Calculated properties

crystal	space group	system	theory	density of states within about 0.2 eV of the Fermi level [states/eV per atom]
intermetallic Hf₄PdCu (110) surface	P4/mmm, #123	11.2 Å slab	HSE06 hybrid DFT	0.531